Calculated properties

r²SCAN predicts that the (112̄0) trigonal MgTlO₆I surface [P312, #149] (10.4 Å thick) (remark: doubtful) has a calculated direct band gap of 1.046 eV.

r²SCAN predicts that the (11-20) surface of Ba2PdSe [R-3m] (4.6 Å film) has a calculated direct band gap of 1.469 eV.

HSEsol gives the (100) monoclinic K₂CdSbH surface [P2₁/m, #11] (14.1 Å thick) a calculated direct band gap of 1.283 eV.

HSE predicts that the (001) surface of TiGeO4 [P21/c] (4.9 Å film) has a calculated direct band gap of 4.159 eV.

HSE predicts that a (010)-oriented film of ScAsTe (~8 Å thick, indexed on the ordered crystal's axes, outermost As replaced by P) has a calculated direct band gap of 0.458 eV.

r²SCAN predicts that the (110) tetragonal CsKPdH₂ surface [I4mm, #107] (6.0 Å thick) has a calculated direct band gap of 1.722 eV.

HSE gives trigonal MgPb₂S₂Se [P3m1, #156] a calculated direct band gap of 1.234 eV.

HISS gives a (100) film of KGeF3 (about 14 Å thick (on the ordered crystal's own axes), with Cs for the outermost K) a calculated direct band gap of 4.915 eV.

r²SCAN predicts that the (100) surface of MgAg2GeS4 [I-4] (11.3 Å film) has a calculated direct band gap of 1.879 eV.

GGA-PBEsol gives the (112̄0) rhombohedral Na₄CdAs₂ surface [R3̄m, #166] (12.8 Å thick) a calculated direct band gap of 0.317 eV.

HSE gives a (100) film of BeCN2 (about 9 Å thick (on the ordered crystal's own axes), with Ge for the outermost C) a calculated direct band gap of 1.842 eV.

HSE gives the (001) tetragonal K₂CdSnS₄ surface [I4̄2m, #121] (10.1 Å thick) a calculated direct band gap of 0.955 eV.

r2SCAN+D3(BJ) predicts that the (110) tetragonal BeSnSb₂ surface [I4̄2d, #122] (19.2 Å thick) (remark: doubtful: the gap is so narrow that the bands may be crossed or inverted) has a calculated direct band gap of 0.424 eV.

HSE gives a freestanding sheet of monoclinic CoTeI [C2/m, #12] (N = 2 layers) a calculated direct band gap of 1.573 eV.

mBEEF predicts that monoclinic InGa₂BAs₄ [Cm, #8] has a calculated direct band gap of 0.225 eV.

HSE12 gives the (100) surface of CuAl2AsSe2 [I-4m2] (7.9 Å film) a calculated direct band gap of 1.302 eV.

DFT-LDA gives a (110)-oriented film of PbZrF₆ (lead hexafluorozirconate) (≈9 Å thick, F → H substitution at the outermost F sites) a calculated direct band gap of 2.702 eV.

HSE predicts that rhombohedral CsBr₃ (cesium tribromide) [R3̄m, #166] has a calculated direct band gap of 3.467 eV.

sX-LDA gives the (100) tetragonal Na₄InBr₅ surface [I4/m, #87] (4.8 Å thick) a calculated direct band gap of 2.447 eV.

HSE12s gives the (112̄0) hexagonal SrHSBr surface [P6₃mc, #186] (11.7 Å thick) a calculated direct band gap of 4.776 eV.

r2SCAN+D3(BJ)-ATM predicts that the (112̄0) trigonal ordered Sc₀.₅In₀.₅N surface [P3m1, #156] (7.1 Å thick) has a calculated direct band gap of 1.445 eV.

DFT-LDA predicts that the (001) surface of pyrite-type GeN2 [Pa-3] (9.4 Å film) has a calculated direct band gap of 1.839 eV.

HSE predicts that a (010)-oriented film of ordered Mg₀.₂Cd₀.₈Se (thickness ≈ 9 Å, indexed as {110} in the underlying cubic cell, S substituted for the outermost Se) has a calculated direct band gap of 2.611 eV.

HSE predicts that the (101̄0) trigonal Pb₂CdSe₂Te surface [P3̄m1, #164] (11.1 Å thick) has a calculated direct band gap of 1.387 eV.